Simulation summary

trigonal WCrSi4C6 (P3m1, #156) / SevenNet-0 (machine-learned potential) / C44 59.58 GPa / Poisson's ratio (Hill) 0.342 / polycrystalline P-wave velocity 7.500 km s⁻¹ / polycrystalline transverse sound velocity 3.677 km s⁻¹ / θD from elastic constants 557.3 K
Hg3Mn3Se2Te4 (P3m1) / SevenNet-0 (machine-learned potential) / C44 6.31 GPa / Poisson's ratio (Hill) 0.411 / polycrystalline P-wave velocity 2.792 km s⁻¹ / polycrystalline transverse sound velocity 1.084 km s⁻¹ / θD from elastic constants 114.5 K
hexagonal potassium lutetium telluride (KLuTe2) (P6_3/mmc, #194) / MACE-MPA-0 (machine-learned potential) / C44 13.27 GPa / Poisson's ratio (Hill) 0.254 / polycrystalline P-wave velocity 2.884 km s⁻¹ / polycrystalline transverse sound velocity 1.656 km s⁻¹ / θD from elastic constants 167.2 K
Pb2STe (P4/mmm) / SevenNet-l3i5 (machine-learned potential) / C44 10.91 GPa / Poisson's ratio (Hill) 0.289 / polycrystalline P-wave velocity 2.966 km s⁻¹ / polycrystalline transverse sound velocity 1.617 km s⁻¹ / θD from elastic constants 170.0 K
rhombohedral intermetallic Ti3V3MoMn (R-3, #148) / MACE-MPA-0 (machine-learned potential) / C44 32.47 GPa / Poisson's ratio (Hill) 0.376
tetragonal zirconium molybdenum germanide (Zr2MoGe2) (P4/mbm, #127) / PET-OMAD-S (machine-learned potential) / C44 110.4 GPa / Poisson's ratio (Hill) 0.242
hexagonal intermetallic SrAg2Ga3 (P6/mmm, #191) / PET-OMat-S (machine-learned potential) / C44 26.37 GPa / Poisson's ratio (Hill) 0.314 / polycrystalline P-wave velocity 3.648 km s⁻¹ / polycrystalline transverse sound velocity 1.899 km s⁻¹ / θD from elastic constants 229.3 K
trigonal Nb3TiB2Sn2 (P3m1, #156), on the lattice of Nb3TiC2Sn2 / PET-OMAD-S (machine-learned potential) / C44 119.9 GPa / Poisson's ratio (Hill) 0.280 / polycrystalline P-wave velocity 5.955 km s⁻¹ / polycrystalline transverse sound velocity 3.293 km s⁻¹ / θD from elastic constants 440.2 K
FeCu3C6N6 (P-31m) / MACE-MPA-0 (machine-learned potential) / C44 9.92 GPa / Poisson's ratio (Hill) 0.399 / polycrystalline P-wave velocity 4.886 km s⁻¹ / polycrystalline transverse sound velocity 2.001 km s⁻¹ / θD from elastic constants 273.4 K
CuScOTe (P4/nmm) / MACE-MPA-0 (machine-learned potential) / C44 13.47 GPa / Poisson's ratio (Hill) 0.330 / polycrystalline P-wave velocity 4.204 km s⁻¹ / polycrystalline transverse sound velocity 2.118 km s⁻¹ / θD from elastic constants 273.5 K
rhombohedral HfSeCl2 (R3m, #160) / DFT-PBEsol (remark: doubtful: the cell is unstable against strain in DFT) / C44 31.13 GPa / Poisson's ratio (Hill) 0.355 / polycrystalline P-wave velocity 4.074 km s⁻¹ / polycrystalline transverse sound velocity 1.931 km s⁻¹ / θD from elastic constants 239.8 K
Ba3Lu2Se6 (I4/mmm) / MACE-MPA-0 (machine-learned potential) / C44 6.02 GPa / Poisson's ratio (Hill) 0.382 / polycrystalline P-wave velocity 3.148 km s⁻¹ / polycrystalline transverse sound velocity 1.374 km s⁻¹ / θD from elastic constants 143.2 K